{"formula": "trigonal CaTiN2O8", "sg": "P-3, no. 147", "xc": "AK13", "hole effective mass m_h* harmonically averaged over directions [m0]": 1.786}
{"formula": "zinc-blende BeS", "sg": "F-43m", "case": "-1.5% biaxial strain in the (111) plane", "xc": "GGA-PBEsol", "hole effective mass m_h* harmonically averaged over directions [m0]": 0.450, "strain energy per atom [meV per atom]": 4.836, "mean in-plane stress σ_∥ (positive = tensile) [GPa]": -3.676}
{"formula": "BaNb2O6", "sg": "Pmma", "case": "-0.8% biaxial strain in the (010) plane", "xc": "r²SCAN", "remark": "doubtful", "hole effective mass m_h* harmonically averaged over directions [m0]": 2.077}
{"formula": "trigonal InGaB2N4", "sg": "P3m1, no. 156", "xc": "GGA-PBEsol", "hole effective mass m_h* harmonically averaged over directions [m0]": 0.519, "G_H [GPa]": 67.73, "E_Hill [GPa]": 183.9, "single-crystal elastic constant C11 [GPa]": 262.9, "single-crystal elastic constant C12 [GPa]": 200.0}
{"formula": "orthorhombic LaTaO4", "sg": "Pbca, no. 61", "xc": "rev-vdW-DF2", "hole effective mass m_h* harmonically averaged over directions [m0]": 2.207}
{"formula": "orthorhombic Ga2AlAs3", "sg": "C222, no. 21", "xc": "r²SCAN", "hole effective mass m_h* harmonically averaged over directions [m0]": 0.171, "G_H [GPa]": 46.75, "E_Hill [GPa]": 115.8, "Hill-averaged Poisson ratio": 0.238, "hardness (Vickers, empirical estimate) [GPa]": 7.059}
{"formula": "monoclinic MgGeO3", "sg": "P2_1/m, no. 11", "xc": "rev-vdW-DF2", "hole effective mass m_h* harmonically averaged over directions [m0]": 3.683}
{"formula": "LiVRhTl", "sg": "F-43m", "case": "on the lattice of LiTaRhTl", "xc": "r²SCAN", "hole effective mass m_h* harmonically averaged over directions [m0]": 0.398, "G_H [GPa]": 22.51, "E_Hill [GPa]": 63.01, "single-crystal elastic constant C11 [GPa]": 131.8, "single-crystal elastic constant C12 [GPa]": 91.38}
{"formula": "orthorhombic Ba2Lu2O5", "sg": "Ima2, no. 46", "xc": "PBEsol+D3(BJ)", "remark": "doubtful", "hole effective mass m_h* harmonically averaged over directions [m0]": 0.848}
{"formula": "monoclinic Sc2TaNbO8", "sg": "P2, no. 3", "xc": "SCAN", "remark": "doubtful", "hole effective mass m_h* harmonically averaged over directions [m0]": 2.545}
{"formula": "CaSeO4", "sg": "I41/a", "xc": "AM05", "remark": "doubtful", "hole effective mass m_h* harmonically averaged over directions [m0]": 5.504}
{"formula": "monoclinic Ba2SrCdTe4", "sg": "P2/m, no. 10", "xc": "GGA-PBEsol", "hole effective mass m_h* harmonically averaged over directions [m0]": 0.295, "G_H [GPa]": 15.38, "E_Hill [GPa]": 40.40, "Hill-averaged Poisson ratio": 0.314, "longitudinal sound speed in the polycrystalline material [km s⁻¹]": 3.185}
{"formula": "Cs2HfF4I2", "sg": "I4/mmm", "xc": "r²SCAN", "remark": "doubtful", "hole effective mass m_h* harmonically averaged over directions [m0]": 3.871}
{"formula": "trigonal Be2Zn2S3Se", "sg": "P3m1, no. 156", "xc": "GGA-PBEsol", "hole effective mass m_h* harmonically averaged over directions [m0]": 0.433, "G_H [GPa]": 42.06, "E_Hill [GPa]": 107.5, "single-crystal elastic constant C11 [GPa]": 134.1, "single-crystal elastic constant C12 [GPa]": 54.47}
{"formula": "Ba2SeH2", "sg": "I4/mmm", "case": "-1.6% uniaxial strain along [100]", "xc": "HSE", "remark": "doubtful: two programs disagree under PBEsol", "hole effective mass m_h* harmonically averaged over directions [m0]": 1.853}
{"formula": "tetragonal HfNb2WO10", "sg": "P4, no. 75", "case": "at 10 GPa", "xc": "DFT-LDA", "remark": "doubtful", "hole effective mass m_h* harmonically averaged over directions [m0]": 0.578}